Computed values

Within r2SCAN+rVV10, one W atom on free-standing monolayer h-BN with a four-atom hole (one N and its three neighbours) whose 6 rim atoms each carry one H (where it lands) (remark: this method missed its lab check) is found to have a vertical distance from the sheet midplane of 2.62 angstrom.

Within DFT-r2SCAN, an O atom (bonded to 1 In and 2 Ga; 2.60 Å from the defect) at an O vacancy (charge 0; the missing O was bonded to 1 In and 2 Ga; nearest metals Ga at 1.4 Å, Ga at 1.7 Å, In at 2.3 Å, Ga at 3.5 Å and Zn at 3.6 Å) in amorphous In-Ga-Zn oxide (In:Ga:Zn = 2:3:1) (remark: not checked against measurements; a learned potential made the glass; with the core hole its sign may differ) is found to have an O 1s binding energy shift in the initial-state approximation, relative to the O mean in the pristine film of -0.42 eV and an O 1s binding energy shift without final-state effects, relative to the same atom in the absence of the defect of 0.30 eV.

amorphous In2O3 with an O vacancy (180-atom supercell, sample 6) was studied in HSE06 (relaxed in HSE06) + transition-state theory with r2SCAN prefactors (remark: a learned potential made the glass; not checked against measurements; the highest saddle's energy is only estimated; corrected for the glass's own relaxation), where its activation energy of the defect diffusion coefficient, charge +2, 100–400 °C equals 1.05 eV and its common logarithm of the pre-exponential diffusion constant D₀ in cm² s⁻¹, charge state +2, 100 to 400 °C equals -1.5.

the aqueous cleavage of the Ge-Si bond of Ge(OSiH3)2(SiH3)-SiH3 (a cluster model of SiGe under its native oxide) by water (direct mechanism in pure water, no adduct, 3 extra explicit H2O) was studied in LC-ωPBE-D3(BJ)/SMD//B3LYP-D4 (remark: this method missed its lab check; in ωB97M-V/SMD it lies below a neighboring minimum, so is no barrier from that side), where its TS2 free energy vs. free reactants (2 H transfers, 25 °C) equals 157.5 kJ/mol.

Within transition-state theory on HSE06-D3(BJ)//r2SCAN+rVV10, the reaction O-H* + HfCl4 → O-HfCl3* + HCl at a full inhibitor layer of hexanethiol (bound by HexSH + OH* → C6H13S* + H2O; 4.2 per nm²), less one molecule per cell, on amorphous HfO2 with 6.7 OH per nm² (1.19 nm² cell, gas at 10 Pa) (remark: not checked against measurements; a higher saddle may lie on the way; an unconfirmed saddle; one patch of a glass that a learned potential made; with estimated vibrations) is found to have an Arrhenius activation energy of the reaction from the adsorbed state at 250 °C of 0.81 eV, a decadic logarithm of the rate coefficient in s⁻¹ for reaction out of the adsorbed state at 250 °C of 5.4, a log k_b (base 10, backward reaction, s⁻¹) at 250 °C of 9.4 and a base-10 logarithm of the reactive sticking coefficient, 250 °C of 0.0.

Within transition-state theory on r2SCAN+rVV10, the reaction B-O + H2O → B-OH + H-O of one molecule with one B-O bond in borosilicate glass with an atomic ratio B:Si = 4:15 (modeled as Si30B8O72) (attack at the B of one BO3 unit, 1.37 Å bond picked for low final-state energy, leaving O shared by 2 B with a bridging angle of 130°) (remark: not checked against measurements; the glass is a bond-switching model; may be several orders of magnitude too high; no tunnelling or back reaction) is found to have a log₁₀ k (k in s⁻¹, from the reactant complex, 25 °C) of -1.0 and a log10 per-bond rate (s⁻¹, equilibrated with 1 bar of gas, 25 °C) of -2.3.

an O vacancy with 2 La in place of 2 Hf beside it near the interface of amorphous HfO2 on amorphous In2O3 (0.0 Å into the amorphous HfO2 from interface 1) was studied in DFT-HSE06 (remark: one site in one model; the defect moves or rebonds away from this site; this method missed its lab check), where its thermodynamic transition level ε(+2/0) relative to the valence band maximum of amorphous In2O3 equals 1.18 eV.

the reaction HfFCl2(g) + e⁻ → HfFCl⁺(g) + Cl⁻(g) + e⁻ was studied in r2SCAN-D4//ωB97X-D3(BJ) (remark: not checked against measurements), where its 0 K thermochemical limit for the reaction equals 9.24 eV.

A metal with a share of the trapped electrons at an O vacancy (charge 0) in amorphous InZnO_x (In/Zn = 1/2) was studied in LAK ΔSCF on r2SCAN geometries (remark: not checked against measurements; a learned potential made the glass; some sites may ionize in a larger cell; some sites aren't minima in HSE06; some sites include a lasting rearrangement of the glass), where its mean In 3d binding energy of the 3 sites bound to 5 O minus that of all In atoms in the defect-free film equals -0.51 eV.

the gas-phase reaction [ZnMe(NEt2)]2 → 2 ZnMe(NEt2) was studied in a collision-limit estimate on ωB97M(2)//PBE0-D3(BJ) (remark: not checked against measurements), where its log10 of an upper bound on the high-pressure rate constant in s⁻¹ at 200 °C equals 6.1, its log10 of an upper bound on the high-pressure rate constant in s⁻¹ at 300 °C equals 8.5 and its log10 of an upper bound on the high-pressure rate constant in s⁻¹ at 400 °C equals 10.1.

Within rev-vdW-DF2 on r2SCAN+rVV10 geometries, the reaction Si-N + H2O → Si-OH + H-N of one molecule with one Si-N bond in hydrogenated amorphous silicon carbonitride (SiCN:H) with 21% H (modelled as Si46N32C26H28) (lowest found in a search over such bonds) (remark: barely checked against measurements; the glass is a bond-switching model; this glass's gap and easiest reactions may be those of defects; probably about 0.2 eV too low, to judge by coupled cluster on molecules) is found to have a saddle-point energy (isolated molecule + pristine glass taken as zero) of 0.15 eV.

Within r2SCAN+rVV10, the etch step (*N)2(*NH)Si(OH) + H2O(g) → (*N)2Si(OH)2···*NH2 (H2O adding across the Si-N back bond (to *NH), with a neighbouring group of the surface as the proton's relay) on β-Si3N4(0001) slab capped with 6.0 NH2/nm² and 6.0 NH/nm² (simulation box with 1.50 nm² in-plane area) is found to have a highest occupied level of the slab relative to the vacuum level before reaction of -4.49 eV, an E_LUMO (slab, before reaction, vs. vacuum) of -0.58 eV and an out-of-plane dipole change per cell at the transition state (relative to the surface before reaction, positive outwards) of 0.20 e Å.

Within LAK on r2SCAN geometries, an O atom (bonded to 1 In, 1 Ga and 1 Zn; to 1 In, 1 Ga and 2 Zn without the defect; 2.64 Å from the defect) at an O vacancy (charge 0; the missing O was bonded to 1 In, 1 Ga and 1 Zn; nearest metals Zn at 1.6 Å, Ga at 1.9 Å, In at 1.9 Å, Ga at 2.6 Å and Ga at 3.0 Å) in InGaZnO4 with an amorphous structure (remark: such values missed their lab check; a learned potential made the glass; the sign means little, as η is near 1) is found to have a ¹⁷O C_Q of -3.07 MHz.

Within r2SCAN-D4//ωB97X-D3(BJ), gaseous AsPhCl2 (name: dichloro(phenyl)arsine) (remark: not checked against measurements) is found to have a vertical ionization potential of 9.16 eV, an adiabatic ionization energy of 8.77 eV, an EA_v of 0.41 eV, an EA_ad of 1.69 eV and a vertical photodetachment energy of the anion of 3.38 eV.

Within r2SCAN+rVV10, Mg/Zr co-substituted wurtzite-type AlN with cation fractions x_Mg = 12.5% and x_Zr = 12.5% and the dopants fully segregated to every second cation plane normal to [0001] (variable-cell relaxation to zero stress, Al36Mg6Zr6N48 supercell) is found to have a v_L along c at constant D of 9.42 km s⁻¹.

Within r2SCAN+rVV10, Be-substituted anatase TiO2 with 1 Be on the Ti sublattice and 1 vacancy on the O sublattice per 8 f.u. (lowest-energy config. found, stress σ = 0, s.g. P1) (remark: not checked against measurements) is found to have a lattice constant along the shortest axis of 3.714 angstrom, a length of the second-longest cell vector of 3.794 angstrom, a longest unit-cell edge of 9.562 angstrom, a formula-unit volume of 33.65 Å³ and a Δr_max from ideal atomic positions of 1.26 angstrom.

aqueous [SiO2(C2H3O2)(OH)]²⁻ (tetrahedral, singlet, ligand bound by 1 carboxyl O; ligand, in any protonation state: acetate) was studied in B3LYP-D4/C-PCM with no outer waters, where its harmonic wavenumber of the highest-frequency mode equals 3814 1/cm.

gaseous Co(allyl)⁻ (quartet, anion of: (allyl)cobalt) was studied in B2GP-PLYP-D3(BJ)//ωB97X-D3(BJ) (remark: the doublet is spin-contaminated, so the true gap may differ much; a ground state's spin is unsure; an electronic state is unsure), where its change in electronic energy from quartet to doublet equals -0.48 eV.

Within rev-vdW-DF2, an ordered monolayer of the carboxylic acid C19H38O2 (R-COOH → RCOO* + H*, R = octadecyl, H* on a surface anion) on bare Cu2O(111) (4.84 molecules per nm², 3 per cell) (remark: this kind of calculation missed its lab check; a non-stoichiometric surface may be more stable; not every molecule is bonded to the surface; protons moved, so the layer isn't quite the equation's product; includes a rearrangement of the surface) is found to have a SAM thickness (uncoated surface's top atom to molecules' top atom, H atoms excluded) of 21.0 angstrom.

the gas-phase dissociative electron attachment e⁻ + TaCl2(OEt) → TaCl(OEt)⁻ + Cl was studied in PBE0-D3(BJ)//ωB97X-D3(BJ) (remark: not checked against measurements; a ground state's spin is unsure), where its 0 K thermochemical limit for the reaction equals 3.95 eV.

Within scalar-relativistic PBE0, the H + Cs system (two neutral atoms in free space) (lowest potential curve found, separated-atom asymptote set to zero) (remark: not checked against measurements) is found to have an interaction energy at a separation of 0.25 Å of 735.9 eV, an interaction energy at a separation of 0.3 Å of 497.0 eV, an interaction energy at a separation of 0.35 Å of 348.4 eV, an interaction energy at a separation of 0.4 Å of 253.6 eV, an interaction energy at a separation of 0.45 Å of 190.8 eV and an interaction energy at a separation of 0.5 Å of 147.0 eV.

Within ωB97M-V//ωB97X-D3(BJ), the bimolecular gas-phase exchange SiH3N(CH3)2 + AlCl3 → SiH2ClN(CH3)2 + AlHCl2 (remark: not checked against measurements) is found to have a ΔH_rxn at 298 K of 29.9 kJ/mol, a ΔG_r at 1 bar and 100 °C of 29.7 kJ/mol, a ΔG_r at 1 bar and 200 °C of 29.9 kJ/mol, a ΔG_r at 1 bar and 300 °C of 30.1 kJ/mol and a ΔG_r at 1 bar and 400 °C of 30.3 kJ/mol.

cubic carbon (C) [Fd-3m, #227] (constant hydrostatic P = 8 GPa, tension ∥ [111], other σ_ij relaxed, σ and ε referenced to the state under P alone) was studied in HSE06 on r2SCAN geometries (remark: not checked against measurements), where its theoretical tensile strength (estimated at the strain of the r2SCAN stress peak) equals 107.2 GPa.

Within RPBE//rev-vdW-DF2, the formation of SiCl2* and dmap* from SiCl2OCH(CH2N(CH3)2)(CH3)* on the Si-terminated (111) facet of NiSi2 (dmap: 1-dimethylamino-2-propoxide) is found to have an activation barrier relative to the adsorbed reactant of 0.73 eV.

One impact of a neutral 25 eV Ar atom on bare W(110) (incident along the normal, on a line that passes 1.57 Å from W at the top and 1.69 Å from W at the top, slab at 0 K) was studied in r2SCAN molecular dynamics (remark: one trajectory, not a mean), where its maximum argon penetration past the outermost surface atom (negative if short of it) equals -0.36 angstrom, its closest approach d_min of the incident particle to any W atom equals 1.79 angstrom and its peak recoil kinetic energy of any single W atom in the slab equals 5.20 eV.

Within DFT-r2SCAN, oxygen vacancy with 2 incorporated fluorine atoms near the interface of amorphous SiO2 on amorphous InGaZnO4 (2.2 Å deep in a-InGaZnO4, measured from interface 1) (remark: one site in one model; not checked against measurements) is found to have a binding energy of 2 F relative to free atoms (positive = bound), in charge state 0 before and after of 9.72 eV.

Ta at the Ga position (Ta_Ga) in alpha-gallium(III) oxide (each chemical potential set to the energy per atom of the pure element) was studied in DFT-HSE06 (remark: a hybrid suits this metal reservoir poorly; not checked against measurements), where its energy of defect formation with the Fermi level at the gap centre equals -3.78 eV, its ground-state defect charge for E_F − E_V = E_g/2 equals 2 e and its E_form at the VBM (q = +2) equals -8.42 eV.

Within r2SCAN+rVV10, polar orthorhombic (Pca21) Hf0.5Zr0.5O2 with Si on 6.25% of the cation sites (clamped to the polar phase's (111) plane at -2% biaxial strain, in its own lowest orientation, one quasi-random Hf15Zr15Si2O64 cell) is found to have an effective coordination number (ECN) of Si of 5.2, an average length of bonds to Si of 1.787 angstrom, an effective coordination number (ECN) of Hf of 6.3, an average length of bonds to Hf of 2.101 angstrom, an effective coordination number (ECN) of Zr of 6.5 and an average length of bonds to Zr of 2.123 angstrom.

Within HSE06 on r2SCAN geometries, an O atom (of a hydroxyl; neighbours Ga at 1.99 Å (which has 5 O), Ga at 2.02 Å (4 O), In at 2.43 Å (5 O); H at 0.971 Å; 0.97 Å from the defect) at an O vacancy holding two H (charge +2; as one H on metal and a hydroxyl; the missing O was bonded to 2 In, 1 Ga and 1 Zn; nearest metals Ga at 1.7 Å, In at 2.2 Å, Zn at 2.6 Å, In at 2.7 Å and Ga at 3.7 Å) in amorphous multicomponent oxide with In, Ga and Zn cations in a mole ratio of 1:3:2 (remark: such values missed their lab check; a learned potential made the glass) is found to have a ¹⁷O C_Q of -6.42 MHz and a quadrupole asymmetry parameter η of 0.28.

interstitial Ag near the interface of amorphous HfO2 on amorphous In3GaZn2O8 (0.5 Å into the amorphous In3GaZn2O8 from interface 2, bonded to 4 O at charge +3, bonded to 3 O + 1 Zn at charge +1) was studied in DFT-HSE06 (remark: one site in one model; the glass itself may hold the carrier; includes a wider rearrangement of the stack; this method missed its lab check), where its thermodynamic transition level ε(+3/+2) relative to the valence band maximum of amorphous In3GaZn2O8 equals 0.74 eV, its E_C − E_t (+3/+2, a-In3GaZn2O8) equals 1.53 eV, its thermodynamic transition level ε(+3/+2) relative to the valence band maximum of amorphous HfO2 equals 0.72 eV, its E_C − E_t (+3/+2, a-HfO2) equals 4.84 eV, its thermodynamic transition level ε(+2/+1) relative to the valence band maximum of amorphous In3GaZn2O8 equals 0.90 eV and its E_C − E_t (+2/+1, a-In3GaZn2O8) equals 1.36 eV.

Within a mean-field microkinetic model on r2SCAN+rVV10//rev-vdW-DF2 (worse than guessing on published processes), thermally driven atomic layer deposition of TiSi2 on TiSi2(111) (C54 phase, Si termination) with the [Ti(CH3CH(CH3)O)4] half-cycle followed by the SiH3CH3 half-cycle (doses: 10 Pa for 2 s then 100 Pa for 10 s, with 5 s purges) (remark: this model missed its lab check; the model has no sink for the precursor's carbon, so any that stays limits growth; saturation is unsure, as dense layers rebuild the surface; no growth of TiSi2, with solid SiC favoured; that may be false, as this functional puts deposition too far uphill; not yet steady) is found to have a net growth per cycle of silicon at a deposition temperature of 200 °C of 0.00 atoms/nm² and a net growth per cycle of titanium at a deposition temperature of 200 °C of 0.00 atoms/nm².

Within transition-state theory on rev-vdW-DF2//r2SCAN+rVV10, the reaction MoO2Cl2 → MoO2Cl* + Cl* (dissociative adsorption) on clean monoclinic WO3(001) (slab model with a 1.08 nm² lateral cell) (remark: r2SCAN+rVV10 missed its lab check on barriers) is found to have a log10(rate/s⁻¹) per free site from the gas at 1 Torr, 100 °C of 4.3, a log10(rate/s⁻¹) per free site from the gas at 1 Torr, 200 °C of 3.1, a log10(rate/s⁻¹) per free site from the gas at 1 Torr, 300 °C of 2.4, a log10(rate/s⁻¹) per free site from the gas at 1 Torr, 400 °C of 2.0, a log k (base 10, s⁻¹) referenced to the adsorbed state, T = 100 °C of 5.0 and a log k (base 10, s⁻¹) referenced to the adsorbed state, T = 200 °C of 6.4.